Simulation summary

Within r2SCAN+rVV10, lithium chloride (space group #216) is found to have a net magnetic moment μ of 0.00 μB per atom. Within r2SCAN+rVV10, Ga2HfSe3Te (space group #156) is found to have a net magnetic moment μ of 0.00 μB per atom. Within HSE06, Cs2H6KLa (space group #225) is found to have a net magnetic moment μ of 0.00 μB per atom. Within r2SCAN+rVV10, CdMn2Te4Zn (space group #121) is found to have a net magnetic moment μ of 0.00 μB per atom. Within r²SCAN, Ru7ScTi6 (space group #148) is found to have a net magnetic moment μ of 0.00 μB per atom. yttrium(III) telluride (space group #166) was studied in r²SCAN, where its net magnetic moment μ equals 0.00 μB per atom. Within r²SCAN, Ag8MgNi8Pt19 (space group #164) (remark: the magnetic order is undecided) is found to have a net magnetic moment μ of 0.00 μB per atom. F2I2Pt3RhSe4 (space group #1) was studied in rev-vdW-DF2, where its net magnetic moment μ equals 0.00 μB per atom. Li2MgS8TiZn4 (space group #81) was studied in r²SCAN, where its net magnetic moment μ equals 0.00 μB per atom. KOTe2Ti2 (space group #123) was studied in r2SCAN+rVV10, where its net magnetic moment μ equals 0.00 μB per atom. Within r²SCAN, Cd2P5 (space group F-43m) is found to have a net magnetic moment μ of 0.00 μB per atom. PrPt3 (space group #221) was studied in r²SCAN (remark: 4f moments left out), where its net magnetic moment μ equals 0.00 μB per atom. AsGaInSb (space group #33) was studied in HSE06, where its net magnetic moment μ equals 0.00 μB per atom. Within r²SCAN, HfAl2Ge2 (space group P-3m1) is found to have a net magnetic moment μ of 0.00 μB per atom. Within r²SCAN, Ba4Ge3O10 (space group #15) is found to have a net magnetic moment μ of 0.00 μB per atom. Within PBEsol, Ti2Co3Si (space group P63/mmc) is found to have a net magnetic moment μ of 0.00 μB per atom. FeN2Ti (space group #160) was studied in r²SCAN, where its net magnetic moment μ equals 0.00 μB per atom. Within r2SCAN+rVV10, ReTe3 (space group #204) is found to have a net magnetic moment μ of 0.00 μB per atom. BaIr4Sb10Sn2 (space group #12) was studied in r2SCAN+rVV10, where its net magnetic moment μ equals 0.00 μB per atom. Li4MgN2 (space group P63mc) was studied in r²SCAN, where its net magnetic moment μ equals 0.00 μB per atom. Within r²SCAN, Li3SSi (space group #166) is found to have a net magnetic moment μ of 0.00 μB per atom. B7SiTi3W (space group #63) was studied in PBEsol, where its net magnetic moment μ equals 0.00 μB per atom. Within r²SCAN, Cu2PtZn (space group #123) is found to have a net magnetic moment μ of 0.00 μB per atom. Al2GaO10Sc3Zn (space group #14) was studied in r²SCAN, where its net magnetic moment μ equals 0.00 μB per atom. Within r²SCAN, Co3Fe4Pt (space group #166) is found to have a net magnetic moment μ of 2.31 μB per atom. Ag32AuF40Li7 (space group #75) was studied in r²SCAN, where its net magnetic moment μ equals 0.00 μB per atom. Within PBEsol, Cd3Nb2P6S6Ta7 (space group #189) is found to have a net magnetic moment μ of 0.00 μB per atom. Within r²SCAN, C2HfSbSnTi2 (space group #11) is found to have a net magnetic moment μ of 0.00 μB per atom. Within HSE06, BaBi2O6 (space group #62) is found to have a net magnetic moment μ of 0.00 μB per atom. perovskite KMgF3 (space group Pm-3m) was studied in r²SCAN, where its net magnetic moment μ equals 0.00 μB per atom. Al4CaLi2Te8 (space group #81) was studied in r²SCAN, where its net magnetic moment μ equals 0.00 μB per atom. IrSbO3 (space group R-3) was studied in r2SCAN+rVV10, where its net magnetic moment μ equals 0.00 μB per atom.